First-principles data

We ran r2SCAN + SOC on C14H14N4O4 (P-1) and found that its energy separation of the spin-split valence bands is 0.00 meV, its k-linear spin-splitting coefficient of the valence band is 0.00 eV Å, its SOC-induced conduction-band spin splitting is 0.00 meV and its spin-splitting parameter α of the conduction band is 0.00 eV Å.
When NbVIr₂Sn₂ (Pm, monoclinic) is calculated with r2SCAN + SOC, the energy separation of the spin-split valence bands is 0.00 meV and the SOC-induced conduction-band spin splitting is 0.00 meV.
We ran r2SCAN + SOC on C16H32N8O4PtS4 (P-1) and found that its energy separation of the spin-split valence bands is 0.00 meV, its k-linear spin-splitting coefficient of the valence band is 0.00 eV Å, its SOC-induced conduction-band spin splitting is 0.00 meV and its spin-splitting parameter α of the conduction band is 0.00 eV Å.
We ran r2SCAN + SOC on Tl₂NbOCl₅ (I4mm, tetragonal) and found that its energy separation of the spin-split valence bands is 0.00 meV and its SOC-induced conduction-band spin splitting is 0.00 meV.
When HgGaTeCl (P3m1) is calculated with r2SCAN + SOC, the energy separation of the spin-split valence bands is 2 meV and the SOC-induced conduction-band spin splitting is 75 meV.
When Ga₂Te₂IBr (Cm, monoclinic) is calculated with r2SCAN + SOC, the energy separation of the spin-split valence bands is 18 meV, the k-linear spin-splitting coefficient of the valence band is 0.41 eV Å and the SOC-induced conduction-band spin splitting is 5 meV.
We ran r2SCAN + SOC on RbAtF₂ (R3̄m, rhombohedral) and found that its energy separation of the spin-split valence bands is 0.00 meV, its k-linear spin-splitting coefficient of the valence band is 0.00 eV Å, its SOC-induced conduction-band spin splitting is 0.00 meV and its spin-splitting parameter α of the conduction band is 0.00 eV Å.
We ran r2SCAN + SOC on YInMo₂O₈ (P3̄m1, trigonal) and found that its energy separation of the spin-split valence bands is 0.00 meV, its k-linear spin-splitting coefficient of the valence band is 0.00 eV Å, its SOC-induced conduction-band spin splitting is 0.00 meV and its spin-splitting parameter α of the conduction band is 0.00 eV Å.